First-principles data

Crystal	Space group	System	Functional	Remark	Result
La2STeH2	P-3m1	+3% uniaxial strain along [1-100], other dimensions held	GW (G0W0 from r2SCAN)	-	computed smallest valence-to-conduction band gap at the same k-point 2.935 eV
orthorhombic Ag1 C1 N1 O1	Pnnm, orthorhombic	-	r²SCAN	-	V/N 15 A^3/atom
tetragonal Ca1 Pb1 Te2	P4/mmm, tetragonal	cell parameters taken from CaSnTe2	vdW-DF-cx	doubtful: the differences between the cells may be largely numerical noise or rounding	bulk modulus B 45 GPa
FeIn2	Fddd	-	HSE	not the ground state	total magnetic moment per atom 0.9 μB/atom